O2 Si1 (R-3m)
functional: r2SCAN meta-GGA
strain at the best match to 4H-SiC(0001) that keeps its symmetry: 1.2 %
smallest cell that fits 4H-SiC(0001) within 2%: 25 Å²
strain at the best simple match to 4H-SiC(0001) that keeps its symmetry: 1.2 %
strain at the best simple match to 4H-SiC(0001): 1.2 %

P2/c ScNbO4(010) on Fd-3m C(100)
functional: r²SCAN+rVV10 with HSE06 band edges
valence offset (film less substrate): -3.30 eV
conduction offset (film less substrate): -3.46 eV